DFT results

[r²SCAN] La₂Co₂O₃Se₂ (#139): energy difference ΔE = E(AFM) − E(FM) with both states in the same structure = -48.3 meV per magnetic atom, change in E_AFM − EFM per 1% volume expansion = -0.72 meV per magnetic atom, ratio of local moment magnitudes in the ferromagnetic state to those in the antiferromagnetic state = 1.02, relative volume difference between parallel and antiparallel spin alignments (parallel minus antiparallel) = -0.19 %, magnitude of the shift in the ferromagnetic stabilization energy relative to antiparallel order for a 1% larger cell volume = 0.72 meV per magnetic atom, magnitude of ΔV/V needed to equalise the energies of the two magnetic phases = 49.9 %
[r2SCAN+rVV10] CuVSe₂ (#122): energy difference ΔE = E(AFM) − E(FM) with both states in the same structure = 38.4 meV per magnetic atom, change in E_AFM − EFM per 1% volume expansion = -0.60 meV per magnetic atom, relative volume difference between parallel and antiparallel spin alignments (parallel minus antiparallel) = -0.15 %, ratio of local moment magnitudes in the ferromagnetic state to those in the antiferromagnetic state = 1.05
[r²SCAN] HoCo₃B₂ (#191) (remark: 4f moments left out): energy difference ΔE = E(AFM) − E(FM) with both states in the same structure = -16.0 meV per magnetic atom, change in E_AFM − EFM per 1% volume expansion = -0.94 meV per magnetic atom, ratio of local moment magnitudes in the ferromagnetic state to those in the antiferromagnetic state = 0.69, relative volume difference between parallel and antiparallel spin alignments (parallel minus antiparallel) = -0.33 %
[r2SCAN+U] Na₃CuFe₂O₆ (#12): energy difference ΔE = E(AFM) − E(FM) with both states in the same structure = -7.1 meV per magnetic atom, change in E_AFM − EFM per 1% volume expansion = 0.21 meV per magnetic atom, ratio of local moment magnitudes in the ferromagnetic state to those in the antiferromagnetic state = 1.00, relative volume difference between parallel and antiparallel spin alignments (parallel minus antiparallel) = 0.06 %, magnitude of the shift in the ferromagnetic stabilization energy relative to antiparallel order for a 1% larger cell volume = 0.21 meV per magnetic atom, magnitude of ΔV/V needed to equalise the energies of the two magnetic phases = 28.6 %